Computed values

According to r²SCAN, an O atom (bonded to 2 Ga and 1 Zn at 1.79 to 1.98 Å) in amorphous In-Ga-Zn oxide (In:Ga:Zn = 2:1:2) (defect-free, quenched sample 3) (remark: such values missed their lab check; a learned potential made the glass) has a quadrupole coupling C_Q of ¹⁷O of 2.75 MHz and a field-gradient asymmetry η of 0.84. According to r²SCAN, an O atom (bonded to 1 In and 3 Ga; to 1 In and 2 Ga without the defect; 3.44 Å from the defect) at an O vacancy holding one H (charge -1; as H on metal; the missing O was bonded to 1 In, 1 Ga and 2 Zn; nearest metals Ga at 2.0 Å, In at 2.1 Å, Zn at 2.3 Å, Zn at 2.4 Å and In at 3.6 Å) in amorphous InGaZnO4 (remark: such values missed their lab check; a learned potential made the glass; it may ionize in a larger cell; metals trap two of the electrons, and in HSE06 such forms are almost never as stable as charge +1) has a quadrupole coupling C_Q of ¹⁷O of -2.08 MHz and a field-gradient asymmetry η of 0.88. According to HSE06 on r²SCAN geometries, an O atom (bonded to 1 In, 2 Ga and 1 Zn; 3.59 Å from the defect) at an O vacancy holding one H (charge +1; as H on metal; the missing O was bonded to 2 In, 1 Ga and 1 Zn; nearest metals In at 2.1 Å, In at 2.2 Å, Ga at 2.2 Å, Zn at 2.6 Å and Zn at 3.6 Å) in amorphous phase of In-Ga-Zn-O with 1:3:2 cation stoichiometry (remark: such values missed their lab check; a learned potential made the glass) has a quadrupole coupling C_Q of ¹⁷O of 2.70 MHz. At the r²SCAN level, an O atom (bonded to 2 In and 2 Zn; 3.97 Å from the defect) at interstitial H (charge +1; as a hydroxyl; nearest metals Zn at 2.2 Å, Zn at 2.5 Å, In at 2.6 Å, In at 2.8 Å and In at 2.8 Å) in amorphous phase of In-Ga-Zn-O with 1:1:2 cation stoichiometry (remark: such values missed their lab check; a learned potential made the glass; the sign means little, as η is near 1) shows a quadrupole coupling C_Q of ¹⁷O of 1.28 MHz and a field-gradient asymmetry η of 0.98. According to r²SCAN, an O atom (bonded to 2 In and 1 Zn at 1.93 to 2.18 Å) in amorphous In-Ga-Zn oxide (In:Ga:Zn = 2:2:1) (defect-free, quenched sample 7) (remark: such values missed their lab check; a learned potential made the glass) has a quadrupole coupling C_Q of ¹⁷O of 4.27 MHz and a field-gradient asymmetry η of 0.33. At the HSE06 on r²SCAN geometries level, an O atom (bonded to 4 In; to 3 In without the defect; 2.73 Å from the defect) at an O vacancy (charge 0; the missing O was bonded to 4 In; nearest metals In at 1.8 Å, In at 2.0 Å, In at 2.8 Å, In at 2.8 Å and In at 3.7 Å) in amorphous In-Zn oxide (In:Zn = 5:1) (remark: such values missed their lab check; a learned potential made the glass; the structure isn't a minimum in HSE06; it may ionize in a larger cell; includes a lasting rearrangement of the glass; the sign means little, as η is near 1) shows a quadrupole coupling C_Q of ¹⁷O of 4.36 MHz. According to HSE06 on r²SCAN geometries, an O atom (bonded to 2 In and 2 Zn at 1.95 to 2.34 Å) in amorphous In-Ga-Zn oxide (In:Ga:Zn = 2:1:1) (defect-free, quenched sample 4) (remark: such values missed their lab check; a learned potential made the glass) has a quadrupole coupling C_Q of ¹⁷O of 1.37 MHz. According to LAK on r²SCAN geometries, an O atom (bonded to 2 In and 1 Zn; 1.83 Å from the defect) at interstitial H (charge -1; as a hydroxyl; nearest metals In at 2.5 Å, In at 2.8 Å, In at 2.8 Å, Ga at 2.8 Å and Zn at 2.9 Å) in amorphous phase of In-Ga-Zn-O with 10:1:1 cation stoichiometry (remark: such values missed their lab check; a learned potential made the glass; it may ionize in a larger cell; metals trap two of the electrons, and in HSE06 such forms are almost never as stable as charge +1; includes a lasting rearrangement of the glass) has a quadrupole coupling C_Q of ¹⁷O of -3.29 MHz. According to HSE06 on r²SCAN geometries, an O atom (bonded to 1 Ga and 2 Zn; 3.30 Å from the defect) at an O vacancy (charge 0; the missing O was bonded to 2 Ga and 1 Zn; nearest metals Zn at 1.6 Å, Ga at 1.6 Å, Ga at 2.7 Å, Zn at 3.7 Å and Ga at 3.7 Å) in amorphous Ga-Zn oxide (Ga:Zn = 1:1) (remark: such values missed their lab check; a learned potential made the glass) has a quadrupole coupling C_Q of ¹⁷O of 2.87 MHz. According to HSE06 on r²SCAN geometries, an O atom (bonded to 4 Ga; to 3 Ga without the defect; 3.56 Å from the defect) at an O vacancy holding two H (charge +2; as one H on metal and a hydroxyl; the missing O was bonded to 3 Ga; nearest metals Ga at 1.8 Å, Ga at 1.8 Å, Ga at 2.6 Å, Ga at 3.1 Å and Ga at 3.5 Å) in amorphous Ga2O3 (remark: such values missed their lab check; a learned potential made the glass; the sign means little, as η is near 1) has a quadrupole coupling C_Q of ¹⁷O of 2.44 MHz. At the HSE06 on r²SCAN geometries level, an O atom (bonded to 1 In and 2 Ga at 1.86 to 2.10 Å) in amorphous In-Ga oxide (In:Ga = 1:1) (defect-free, quenched sample 3) (remark: such values missed their lab check; a learned potential made the glass) shows a quadrupole coupling C_Q of ¹⁷O of 4.77 MHz. At the LAK on r²SCAN geometries level, an O atom (bonded to 1 In, 1 Ga and 2 Zn at 1.85 to 2.11 Å) in amorphous phase of In-Ga-Zn-O with 3:1:2 cation stoichiometry (defect-free, quenched sample 4) (remark: such values missed their lab check; a learned potential made the glass) shows a quadrupole coupling C_Q of ¹⁷O of 2.55 MHz.